Calculated properties

Crystal	Case	Theory	Remark	Result
monoclinic HfO₂(1̄11) after fluorination to a coverage of 18.3 F/nm²	one impact of a neutral 75 eV Ar atom, incidence ⊥ surface, F 1.14 Å off the incident axis at height 1.0 Å, Hf 1.30 Å off it at depth 0.5 Å, slab T = 0 K, depth from the top host atom (+ below, − above)	r2SCAN molecular dynamics	one trajectory, not a mean	Ek(projectile) at t = 22.3 fs 38.13 eV; Ek(projectile) at t = 23.3 fs 36.01 eV; Ek(projectile) at t = 102.3 fs 0.63 eV; Ek(projectile) at t = 356.9 fs 0.78 eV; Ek(projectile) at t = 578.7 fs 0.84 eV; Ek(projectile) at t = 806.3 fs 0.11 eV
dimerized Si(100) (2×1) with a single Cl chemisorbed on every dimer atom	one impact of a neutral 25 eV Kr atom, incident along the surface normal, aim point 0.1 Å from the topmost Si, trajectory 0.75 Å from Cl (1.9 Å above the top) and 0.10 Å from a top Si, T = 0 K, depth measured down from the topmost host atom (negative above)	r2SCAN molecular dynamics	one trajectory, not a mean	Ek(projectile) at t = 1.3 fs 25.02 eV; Ek(projectile) at t = 9.8 fs 24.95 eV; Ek(projectile) at t = 18.5 fs 24.12 eV; Ek(projectile) at t = 27.4 fs 19.47 eV; Ek(projectile) at t = 33.6 fs 13.45 eV; Ek(projectile) at t = 40.3 fs 8.75 eV
rearranged form of amorphous Si3N4 with NH2 and NH	one impact of a neutral 50 eV Ar atom, incident at 55° from the normal, on a line that passes 1.34 Å from H 2.4 Å below the top and 1.36 Å from N 3.0 Å below the top, slab at 0 K, depths below the host's highest atom, negative above it	r2SCAN molecular dynamics	one trajectory, not a mean; a learned potential made the glass	Ek(projectile) at t = 0.8 fs 50.02 eV; Ek(projectile) at t = 5 fs 49.98 eV; Ek(projectile) at t = 9.2 fs 49.79 eV; Ek(projectile) at t = 13.4 fs 49.20 eV; Ek(projectile) at t = 17.6 fs 47.32 eV; Ek(projectile) at t = 22 fs 42.88 eV
Mo(110), with half a layer of O in threefold hollows (2×1)	one impact of a neutral 50 eV Ar atom, incident along the normal, on a line that passes 0.97 Å from Mo 0.1 Å below the top and 1.70 Å from Mo at the top, slab at 0 K, depths below the host's highest atom, negative above it	r2SCAN molecular dynamics	one trajectory, not a mean	Ek(projectile) at t = 0.8 fs 50.04 eV; Ek(projectile) at t = 5 fs 50.00 eV; Ek(projectile) at t = 9.2 fs 49.73 eV; Ek(projectile) at t = 13.4 fs 48.44 eV; Ek(projectile) at t = 17.8 fs 41.01 eV; Ek(projectile) at t = 21.8 fs 22.59 eV